DFT results

Q: What does HSE06 give for boron at the magnesium position (B_Mg) in MgO (remark: this method missed its lab check on levels)?
A: The zero-phonon energy for hole capture at a centre of charge 0 is 5.71 eV, the reorganisation energy λ for hole capture by a centre of charge 0 is 1.93 eV, the ⟨ħω⟩ (h⁺ capture, initial q = 0) is 84 meV, the Huang–Rhys factor (lower bound) for hole capture in the 0 charge state is 22.9, the classical barrier ΔE_b for non-radiative hole capture in the 0 charge state is 1.84 eV and the luminescence peak if a centre of charge 0 captures a hole radiatively is 3.77 eV.

Q: What does DD-RSH-CAM give for carbon at the barium position (C_Ba) in rhombohedral BaO3Ti (remark: not converged with the cell's size)?
A: The zero-phonon energy for hole capture at a centre of charge +1 is 3.75 eV, the reorganisation energy λ for hole capture by a centre of charge +1 is 1.17 eV, the ⟨ħω⟩ (h⁺ capture, initial q = +1) is 85 meV, the Huang–Rhys factor (lower bound) for hole capture in the +1 charge state is 13.8, the classical barrier ΔE_b for non-radiative hole capture in the +1 charge state is 1.41 eV and the luminescence peak if a centre of charge +1 captures a hole radiatively is 2.57 eV.

Task: estimate the DD-RSH-CAM result for molybdenum at the gallium position (Mo_Ga) in GaN.
Answer: E_ZPL (electron capture, initial charge +2) 2.12 eV, reorganisation energy λ for electron capture by a centre of charge +2 0.65 eV, ⟨ħω⟩ (e⁻ capture, initial q = +2) 89 meV, lower-bound estimate of the Huang–Rhys parameter S for electron trapping in charge state +2 7.3, classical electron capture barrier ΔE_b (initial charge +2) 0.84 eV and luminescence band maximum for radiative capture of an electron by the defect with charge +2 1.47 eV

Q: What does HSE06 give for Ag on Sc's site in ScAl7N8 (space group Cm) (an ordered alloy)?
A: The E_ZPL (electron capture, initial charge -1) is 2.76 eV, the reorganisation energy λ for electron capture by a centre of charge -1 is 0.55 eV, the ⟨ħω⟩ (e⁻ capture, initial q = -1) is 83 meV, the lower-bound estimate of the Huang–Rhys parameter S for electron trapping in charge state -1 is 6.6, the classical electron capture barrier ΔE_b (initial charge -1) is 2.22 eV and the luminescence band maximum for radiative capture of an electron by the defect with charge -1 is 2.21 eV.

Q: What does HSE06 give for the phosphorus interstitial (P_i) in α-BeO (remark: a lower state may be missing; this method missed its lab check on levels)?
A: The E_ZPL (electron capture, initial charge +1) is 5.30 eV, the reorganisation energy λ for electron capture by a centre of charge +1 is 3.92 eV, the ⟨ħω⟩ (e⁻ capture, initial q = +1) is 60 meV, the lower-bound estimate of the Huang–Rhys parameter S for electron trapping in charge state +1 is 65.5, the classical electron capture barrier ΔE_b (initial charge +1) is 0.12 eV and the luminescence band maximum for radiative capture of an electron by the defect with charge +1 is 1.38 eV.

Task: estimate the DD-RSH-CAM result for the nickel interstitial (Ni_i) in rhombohedral AlF3 (remark: a lower state may be missing; this method missed its lab check on levels).
Answer: zero-phonon energy for hole capture at a centre of charge +1 9.14 eV, reorganisation energy λ for hole capture by a centre of charge +1 1.77 eV, ⟨ħω⟩ (h⁺ capture, initial q = +1) 63 meV, Huang–Rhys factor (lower bound) for hole capture in the +1 charge state 28.1, classical barrier ΔE_b for non-radiative hole capture in the +1 charge state 7.68 eV and luminescence peak if a centre of charge +1 captures a hole radiatively 7.37 eV

Task: estimate the r2SCAN with HSE06 band edges result for Sn on Zr's site in ZrO2 (space group P42/nmc).
Answer: zero-phonon energy for hole capture at a centre of charge -2 4.12 eV, reorganisation energy λ for hole capture by a centre of charge -2 1.11 eV, ⟨ħω⟩ (h⁺ capture, initial q = -2) 53 meV, Huang–Rhys factor (lower bound) for hole capture in the -2 charge state 21.1, classical barrier ΔE_b for non-radiative hole capture in the -2 charge state 2.05 eV and emission FWHM at 300 K for hole capture in charge state -2 0.65 eV

Q: What does r2SCAN with HSE06 band edges give for sodium at the tantalum position (Na_Ta) in ferroelectric LiO3Ta (space group R3c)?
A: The E_ZPL (electron capture, initial charge -1) is 3.76 eV, the reorganisation energy λ for electron capture by a centre of charge -1 is 2.32 eV and the luminescence band width at 300 K for capture of an electron by the defect with charge -1 is 1.00 eV.

Q: What does DD-RSH-CAM give for the titanium interstitial (Ti_i) in AlN (remark: a lower state may be missing; this method missed its lab check on levels)?
A: The E_ZPL (electron capture, initial charge +3) is 3.63 eV, the reorganisation energy λ for electron capture by a centre of charge +3 is 0.91 eV, the ⟨ħω⟩ (e⁻ capture, initial q = +3) is 93 meV, the lower-bound estimate of the Huang–Rhys parameter S for electron trapping in charge state +3 is 9.8, the classical electron capture barrier ΔE_b (initial charge +3) is 2.06 eV and the luminescence band maximum for radiative capture of an electron by the defect with charge +3 is 2.73 eV.

Q: What does DD-RSH-CAM give for the carbon interstitial (C_i) in anatase O2Ti (space group I41/amd) (remark: a lower state may be missing; not converged with the cell's size; this method missed its lab check on levels)?
A: The zero-phonon energy for hole capture at a centre of charge +3 is 3.80 eV, the reorganisation energy λ for hole capture by a centre of charge +3 is 1.10 eV, the ⟨ħω⟩ (h⁺ capture, initial q = +3) is 89 meV, the Huang–Rhys factor (lower bound) for hole capture in the +3 charge state is 12.3, the classical barrier ΔE_b for non-radiative hole capture in the +3 charge state is 1.65 eV and the luminescence peak if a centre of charge +3 captures a hole radiatively is 2.70 eV.

Q: What does DD-RSH-CAM give for cerium at the aluminum position (Ce_Al) in alpha-Al2O3 (remark: not checked against measurements)?
A: The zero-phonon energy for hole capture at a centre of charge 0 is 5.13 eV, the reorganisation energy λ for hole capture by a centre of charge 0 is 1.16 eV, the ⟨ħω⟩ (h⁺ capture, initial q = 0) is 93 meV, the Huang–Rhys factor (lower bound) for hole capture in the 0 charge state is 12.5, the classical barrier ΔE_b for non-radiative hole capture in the 0 charge state is 3.40 eV and the luminescence peak if a centre of charge 0 captures a hole radiatively is 3.97 eV.

Task: estimate the r2SCAN with HSE06 band edges result for Sn on Y's site in YAG (Y3Al5O12) (space group Ia-3d) (remark: this method missed its lab check on levels).
Answer: zero-phonon energy for hole capture at a centre of charge -1 3.91 eV, reorganisation energy λ for hole capture by a centre of charge -1 1.13 eV, ⟨ħω⟩ (h⁺ capture, initial q = -1) 60 meV, Huang–Rhys factor (lower bound) for hole capture in the -1 charge state 18.9, classical barrier ΔE_b for non-radiative hole capture in the -1 charge state 1.72 eV and emission FWHM at 300 K for hole capture in charge state -1 0.68 eV

Q: What does r2SCAN with HSE06 band edges give for the platinum interstitial (Pt_i) in AsGa (remark: a lower state may be missing)?
A: The E_ZPL (electron capture, initial charge +1) is 1.16 eV.

Task: estimate the DD-RSH-CAM result for Rh on Ta's site in B-Ta2O5 (space group C2/c).
Answer: E_ZPL (electron capture, initial charge -1) 3.16 eV, reorganisation energy λ for electron capture by a centre of charge -1 1.58 eV, ⟨ħω⟩ (e⁻ capture, initial q = -1) 55 meV, lower-bound estimate of the Huang–Rhys parameter S for electron trapping in charge state -1 28.7, classical electron capture barrier ΔE_b (initial charge -1) 0.40 eV and luminescence band maximum for radiative capture of an electron by the defect with charge -1 1.58 eV

Q: What does DD-RSH-CAM give for the argon interstitial (Ar_i) in 3C-CSi (space group F-43m) (remark: the carriers may be the host's own; a lower state may be missing; this method missed its lab check on levels)?
A: The zero-phonon energy for hole capture at a centre of charge +1 is 1.56 eV, the reorganisation energy λ for hole capture by a centre of charge +1 is 0.28 eV, the ⟨ħω⟩ (h⁺ capture, initial q = +1) is 90 meV, the Huang–Rhys factor (lower bound) for hole capture in the +1 charge state is 3.1, the classical barrier ΔE_b for non-radiative hole capture in the +1 charge state is 1.46 eV and the luminescence peak if a centre of charge +1 captures a hole radiatively is 1.28 eV.

Q: What does r2SCAN with HSE06 band edges give for tin at the carbon position (Sn_C) in B4C (space group Cm) (on the 2a site with 6 B neighbours at a mean 1.74 Å)?
A: The zero-phonon energy for hole capture at a centre of charge -2 is 3.33 eV, the reorganisation energy λ for hole capture by a centre of charge -2 is 0.46 eV, the ⟨ħω⟩ (h⁺ capture, initial q = -2) is 78 meV, the Huang–Rhys factor (lower bound) for hole capture in the -2 charge state is 5.8, the classical barrier ΔE_b for non-radiative hole capture in the -2 charge state is 4.53 eV and the emission FWHM at 300 K for hole capture in charge state -2 is 0.47 eV.

Q: What does HSE06 give for zirconium at the boron position (Zr_B) in Al7BN8 (space group Cm) (an ordered alloy) (remark: this method missed its lab check on levels)?
A: The zero-phonon energy for hole capture at a centre of charge 0 is 4.08 eV, the reorganisation energy λ for hole capture by a centre of charge 0 is 0.78 eV, the ⟨ħω⟩ (h⁺ capture, initial q = 0) is 81 meV, the Huang–Rhys factor (lower bound) for hole capture in the 0 charge state is 9.7, the classical barrier ΔE_b for non-radiative hole capture in the 0 charge state is 3.48 eV and the luminescence peak if a centre of charge 0 captures a hole radiatively is 3.30 eV.

Task: estimate the r2SCAN with HSE06 band edges result for zinc at the calcium position (Zn_Ca) in fluorite CaF2.
Answer: zero-phonon energy for hole capture at a centre of charge -2 7.61 eV, reorganisation energy λ for hole capture by a centre of charge -2 1.88 eV, ⟨ħω⟩ (h⁺ capture, initial q = -2) 34 meV, Huang–Rhys factor (lower bound) for hole capture in the -2 charge state 56.1, classical barrier ΔE_b for non-radiative hole capture in the -2 charge state 4.37 eV and emission FWHM at 300 K for hole capture in charge state -2 0.78 eV

Task: estimate the HSE06 result for Re on Si's site in diamond cubic Si (space group Fd-3m).
Answer: E_ZPL (electron capture, initial charge 0) 0.69 eV

Task: estimate the HSE06 result for silver at the gallium position (Ag_Ga) in GaInO4Zn (space group R3m).
Answer: zero-phonon energy for hole capture at a centre of charge -1 1.74 eV, reorganisation energy λ for hole capture by a centre of charge -1 0.86 eV, ⟨ħω⟩ (h⁺ capture, initial q = -1) 62 meV, Huang–Rhys factor (lower bound) for hole capture in the -1 charge state 13.9, classical barrier ΔE_b for non-radiative hole capture in the -1 charge state 0.22 eV and luminescence peak if a centre of charge -1 captures a hole radiatively 0.88 eV

Task: estimate the r2SCAN with HSE06 band edges + a polaron self-interaction correction result for aluminum at the yttrium position (Al_Y) in cubic O3Y2 (space group Ia-3) (on the 8a site with 6 O neighbours at a mean 2.28 Å).
Answer: E_ZPL (electron capture, initial charge +1) 4.58 eV, reorganisation energy λ for electron capture by a centre of charge +1 1.35 eV, ⟨ħω⟩ (e⁻ capture, initial q = +1) 57 meV, lower-bound estimate of the Huang–Rhys parameter S for electron trapping in charge state +1 23.7, classical electron capture barrier ΔE_b (initial charge +1) 1.92 eV and luminescence band width at 300 K for capture of an electron by the defect with charge +1 0.73 eV

Q: What does DD-RSH-CAM give for molybdenum at the aluminum position (Mo_Al) in Al2MgO4 spinel (space group Fd-3m)?
A: The E_ZPL (electron capture, initial charge +1) is 4.84 eV, the reorganisation energy λ for electron capture by a centre of charge +1 is 1.20 eV, the ⟨ħω⟩ (e⁻ capture, initial q = +1) is 92 meV, the lower-bound estimate of the Huang–Rhys parameter S for electron trapping in charge state +1 is 13.0, the classical electron capture barrier ΔE_b (initial charge +1) is 2.77 eV and the luminescence band maximum for radiative capture of an electron by the defect with charge +1 is 3.64 eV.

Q: What does r2SCAN+rVV10 with HSE06 band edges give for manganese at the molybdenum position (Mn_Mo) in molybdenite (MoS2) (space group P63/mmc) (remark: this method missed its lab check on levels)?
A: The zero-phonon energy for hole capture at a centre of charge -1 is 0.85 eV, the reorganisation energy λ for hole capture by a centre of charge -1 is 0.08 eV and the emission FWHM at 300 K for hole capture in charge state -1 is 0.15 eV.

Q: What does r2SCAN+rVV10 with HSE06 band edges give for the carbon interstitial (C_i) in GaSb (remark: an unsure finite-size correction; a lower state may be missing; not converged with the cell's size)?
A: The zero-phonon energy for hole capture at a centre of charge -1 is 0.65 eV.